{"compound": "BaMg2SeS2", "space_group": "Immm", "method": "HSE", "mean distance from Se to its 2 nearest neighbours [Å]": 2.605}